Computed values

Ti substitutional at the Mo site of freestanding single-layer 2H-MoS2 / r2SCAN+rVV10 / stable defect charge q (EF = midgap): -1 e
methylated amorphous SiO2 as a model for SiOCH, with 2.8 Si–CH3 nm⁻² and 1.4 OH nm⁻², tetrakis(dimethylamido)hafnium adsorbed on a full inhibitor layer of acetic acid (bound by AcOH + OH* → C2H3O2* + H2O; 0.7 per nm²), in-plane cell area 1.45 nm², pressure of the gas 10 Pa / transition-state theory on HSE06-D3(BJ)//r2SCAN+rVV10 (remark: not checked against measurements; one patch of a glass that a learned potential made; the slab may have a lower form; with estimated vibrations) / log10 of the equilibrium fractional coverage of the molecular (non-dissociated) precursor state at 250 °C, ignoring its reactions: -7.1
Si0.5Ge0.5(100)-(2×1), with one H on each dimer atom, band of the Ge-H stretch of GeH bonded to Ge and two Si (one mode per cell) at the reacting site before the step Si-H* + Hf(NMe2)4 → Si-Hf(NMe2)3* + HNMe2, 1.2 nm² cell / r2SCAN+rVV10 (remark: one random arrangement of the alloy) / harmonic wavenumber: 2067 1/cm / anharmonic wavenumber estimated from a Morse potential: 1986 1/cm / harmonic wavenumber after deuteration (H → D): 1471 1/cm
amorphous Al2O3 with 7.2 OH/nm², band of the O-H stretch of OH bonded to two Al (the 2nd highest in wavenumber of 3 such; one mode per cell), in-plane cell area of 1.1 nm² / PBEsol (remark: not checked against measurements; one small patch, and a learned potential made the glass) / per-cell infrared absorption intensity for light polarized normal to the surface: 48 km/mol
wurtzite AlN (10-10) slab model (space group P63mc, 3 cation layers, no substrate), nothing adsorbed on either face / PBEsol on r2SCAN+rVV10 geometries (remark: not checked against measurements; it may have no barrier to the lower form; only metastable) / surface formation energy (mean of both faces): 2.33 J m⁻² / total energy with respect to the bulk wurtzite structure (space group P63mc): 748.1 meV per cation / absolute vacuum-level difference between the two surfaces: 0.01 eV
gas-phase reaction LaCp3(AsH3) → LaCp3 + AsH3 / a collision-limit estimate on CCSD(T)//PBE0-D3(BJ) (remark: not checked against measurements) / log10 of an upper bound on the high-pressure rate constant in s⁻¹ at 200 °C: 12.3
TiAl [P4/mmm, No. 123], H at a vacancy trap on the Ti sublattice / r2SCAN+rVV10 on rescaled r2SCAN geometries (remark: not checked against measurements; run without spin, though r2SCAN would give the crystal moments) / log₁₀(N_vac/N_host) for a trapped H fraction of 0.5 at T = 100 °C: -3.9 / log₁₀(N_vac/N_host) for a trapped H fraction of 0.5 at T = 400 °C: -2.6 / log₁₀(N_vac/N_host) for a trapped H fraction of 0.5 at T = 800 °C: -2.0
gaseous HfF(OH)3 / PBE0-D3(BJ) / Hf-F bond distance, center to ligand: 1.912 Å / Hf-O bond distance, center to ligand: 1.916 Å / IAO net atomic charge on the central hafnium atom: 1.73 e / QTAIM charge on the central Hf: 2.75 e
amorphous InGaZnO4 with a low mass density of 5.24 g cm⁻³, O vacancy (charge +1; the missing O was bonded to 3 In and 1 Zn; nearest metals In at 1.6 Å, In at 2.0 Å, In at 2.8 Å, Zn at 2.8 Å and Zn at 3.3 Å) / LAK on r2SCAN geometries (remark: not checked against measurements; a learned potential made the glass; this form is never the stable one in HSE06) / second-moment width √M2 of the full In, Ga and H ESR hyperfine envelope: 230.4 mT / standard deviation of the full EPR spectrum due to In, Ga and H hyperfine splittings excluding the largest-contributing nucleus: 141.4 mT / participation ratio (PR) of the spin density as a fraction of a roughly 170-atom cell: 0.053
adsorbate-free Ru(0001), surface Ru atom (bonded to 9 Ru, and to W of the adsorbate; 0.2 Å above the adsorbate-free surface's top heavy atom) beside the adsorbed product of the step WF5* → WF4* + F* (earlier: WF6 dissociates at its bond to F), surface coverage 0.99 nm⁻² / r2SCAN on r2SCAN+rVV10 geometries (remark: the product may have lower forms) / ground-state Bader charge of Ru: -0.29 e / Ru Bader charge (core-hole state, incl. hole charge): -0.57 e
wz-GaN with a cation-site Gd concentration of 16.7%, (0001) epitaxial film, -1% biaxial strain, alloy modeled by one Ga40Gd8N48 SQS / PBEsol (remark: not checked against measurements) / thickness-mode electromechanical coupling coefficient kt²: 2.8 %
non-crystalline In-Zn oxide of metal composition In:Zn = 5:1, O atom (bonded to 3 In at 2.04 to 2.10 Å), quenched structure 2, no defects / r²SCAN (remark: such values missed their lab check; a learned potential made the glass; the sign means little, as η is near 1) / ¹⁷O quadrupolar coupling constant C_Q: 4.73 MHz / ηQ: 0.97
the C11b WSi2(110) / 4 atomic planes of hcp Ru(0001) / C11b WSi2(110) junction, listed from the bottom up, matched at 1:3:1 surface cells, strained by up to 2.5%, close-packed rows parallel / LAK + Landauer transport (remark: the same calculation in r2SCAN missed its lab check on sharp joins of pure metals; an idealized interface; sensitive to the cell, as the crystal has few channels; a lower structure may exist) / AR: 11.9 fΩ m² / average electron reflection coefficient: 60.1 % / Landauer conductance per unit area: 0.05040 ×10¹⁵ S/m²
Pca2₁ ZrO2, (011) layer strained biaxially by +2%, no domain walls, long axis as 1 and polarization direction as 3, fluorite taken as the nonpolar reference / LDA (remark: not checked against measurements) / piezoelectric strain coefficient d33,f of a clamped thin film, normal to the film plane: -2.95 pm/V
HfO2:Ce (Pca2₁, Ce on 12.5% of cation sites), (001) epitaxial film, +2% biaxial strain, alloy modeled by one Hf28Ce4O64 SQS / r2SCAN+rVV10 / calculated density: 9.736 g cm⁻³ / effective infrared-active mode frequency: 272 1/cm
1,3-dimethylimidazol-2-ylidene adsorbed on amorphous Si3N4 with 4.3 NH2 and 4.3 NH per nm², coverage 0.86 per nm², intact / HSE06-D3//r2SCAN+rVV10 (remark: not checked against measurements; one small patch, and a learned potential made the glass; the surface is metastable, as it has a lower form) / E_ads (negative for stable adsorption): -0.97 eV
GaN(10-10) surface terminated by one NH2 per top-layer Ga and one H per top-layer N, reaction N-GaMe2* + NH3 → N-GaMe(NH2)* + CH4 (co-reactant's ligand exchange; following N-H* + GaMe3 → N-GaMe2* + CH4; the grafted Ga is bonded to one N and one NH2 of the surface), A = 0.99 nm² per surface cell / HSE06-D3(BJ)//r2SCAN+rVV10 (remark: r2SCAN+rVV10 missed its lab check on barriers) / activation barrier from the adsorbed state: 2.13 eV / ETS − E(separated reactants): 1.65 eV / reverse barrier from the adsorbed products: 1.94 eV
near-interface C dangling bond with three Si neighbours in SiO2 on the polar 4H-SiC surfaces, 0.8 Å into the 4H-SiC from interface 2, the C face, (000-1), of 4H-SiC against SiO2, total charge 0, reaction: C• + HF → C-F + H / r²SCAN (remark: one path at one site in one model; not checked against measurements) / forward activation energy: 2.71 eV / ETS − EFS: 0.73 eV / EFS − EIS: 1.98 eV
Cu at the Σ3 (112)[1-10] symmetric tilt grain boundary of bcc Mo, one segregated atom for every 0.73 nm² of boundary / r²SCAN (remark: only its sign was checked against measurements) / effect of solute on work of separation, per solute atom, Rice-Wang (positive = cohesion-enhancing, negative = embrittling), ground-state solute site on either fracture surface: -0.82 eV / ΔW_sep (solute at its lowest-energy fracture-surface site): -0.18 J m⁻²
gaseous MgH(OiPr), name: hydrido(isopropoxo)magnesium / ωB97M-V//ωB97X-D3(BJ) / positive-ion energy change on relaxing from the neutral's geometry: -0.43 eV
diamond cubic Si, Sn–vacancy pair (Sn_{Si}–V_{Si}), spin state with total moment 1 μB for defect charge -1 and 0 μB for defect charge -2 / HSE06 (remark: it has rearranged away from the named sites) / (−1/−2) charge transition level above the VBM: 0.94 eV / (−1/−2) charge transition level below the CBM: 0.20 eV
the gas-phase reaction Si(CH3)3(N(C(CH3)(NCH3))(CH3)) → HMe-amd + Si(CH2)(CH3)2, HMe-amd: N,N'-dimethylacetamidine / transition-state theory on r2SCAN-D4//PBE0-D3(BJ) with Lindemann falloff (remark: the same calculation in ωB97M-V missed its lab check on main-group rates; the saddle lies below the separated products) / log10 of the first-order rate constant in s⁻¹ at 300 °C under 100 Pa of N2: -10.8
amorphous In-Ga-Zn oxide (In:Ga:Zn = 4:1:1), O atom (neighbours Zn at 1.94 Å (which has 5 O), In at 2.10 Å (6 O), In at 2.19 Å (6 O), In at 2.27 Å (6 O)), defect-free, quenched sample 4 / r2SCAN ΔSCF (remark: not checked against measurements; a learned potential made the glass) / O 1s BE shift vs. mean O BE of the defect-free film: -0.38 eV
fragmentation of a free YS molecule into Y⁺ + S⁻ by inelastic electron scattering / CCSD(T)//ωB97X-D3(BJ) (remark: not checked against measurements; a ground state's spin is unsure) / 0 K thermochemical threshold energy: 9.34 eV